Formula; Space group; Case; measured; Method; Remark; Result
corundum-type Mg4Nb2O9; -; fluorine incorporated on the oxygen sublattice (FO), site 6f at 0.29 0 0.25; -; HSE06; -; "(+1/0) thermodynamic transition level above the valence band edge 4.56 eV; (+1/0) thermodynamic transition level below the conduction band edge 0.71 eV; (0/-1) thermodynamic transition level above the valence band edge 4.78 eV; (0/-1) thermodynamic transition level below the conduction band edge 0.49 eV"
As2Se3; P21/m; -; "As2Se3 (amorphous): density = 4.62 g/cm³ (290 K); As2Se3 (phase not stated): cohesive energy = 2.93 eV per atom (heats of formation)"; r2SCAN+rVV10; -; "convex hull distance ΔE_hull 29 meV atom⁻¹; cohesion energy 2.95 eV atom⁻¹; ρ 5.37 g/cm^3"
In2Mg4N (103); I41/amd; terminated by Mg2In over Mg2InN; -; r2SCAN; -; "outward relaxation of surface In atoms relative to the slab center 0.27 Å; outward relaxation of surface Mg atoms relative to the slab center -0.26 Å"
Ni4Sb4Ti3 (101); I-42m; terminated by Ni over TiSb and Ni, from the bulk band edges; -; r2SCAN; -; E_vac − E_VBM 4.5 eV
BaN10Si7; Pc; sulfur incorporated on the nitrogen sublattice (SN), site 2a at 0.22 0.16 0.34; -; HSE06; -; "(+1/0) thermodynamic transition level above the valence band edge 4.06 eV; (+1/0) thermodynamic transition level below the conduction band edge 1.21 eV; (0/-1) thermodynamic transition level above the valence band edge 4.20 eV; (0/-1) thermodynamic transition level below the conduction band edge 1.08 eV"
rutile tin dioxide; -; zinc incorporated on the tin sublattice (ZnSn); -; HSE06; the host may rearrange around Zn_Sn(+2); "(+2/+1) thermodynamic transition level above the valence band edge 0.02 eV; (+2/+1) thermodynamic transition level below the conduction band edge 2.83 eV"
Pd2ScZn3 (0001); P6/mmm; terminated by ScPd2 over 3 Zn and, on the other side, terminated by 3 Zn over ScPd2; -; r2SCAN; -; "mean surface energy γ 1.44 J/m2; half the trace of the mean surface stress tensor (tensile positive) 1.1 N/m"
C4H7ClN2Na2O4S; Imma; sulfur vacancy defect (VS); -; r2SCAN+rVV10 with HSE06 band edges; -; "(+1/0) thermodynamic transition level above the valence band edge 0.04 eV; (+1/0) thermodynamic transition level below the conduction band edge 3.81 eV"
BCuTi (010); Cmcm; terminated by Cu over Cu and, on the other side, terminated by Ti over B; -; r2SCAN; -; "mean surface energy γ 2.20 J/m2; half the trace of the mean surface stress tensor (tensile positive) 1.5 N/m"
VNbO5; C2/c; random alloy; -; HSE06; -; "calculated band-gap energy (incl. SOC) 3.09 eV; calculated smallest valence-to-conduction band separation at the same k-point 3.37 eV; calculated band-gap bowing 1.10 eV"
GeO; Pca21; Li on Ge's site; -; r2SCAN+rVV10 with HSE06 band edges; -; "(0/-1) thermodynamic transition level above the valence band edge 0.14 eV; (0/-1) thermodynamic transition level below the conduction band edge 2.57 eV"
Br6Ce2Li; C2/m; -; -; r2SCAN+rVV10; -; "exfoliation energy 12.7 meV Å⁻²; exfoliation energy per atom 63 meV atom⁻¹; monolayer E_vac − E_VBM 4.00 eV; depth of the monolayer conduction band minimum below the vacuum level 3.83 eV"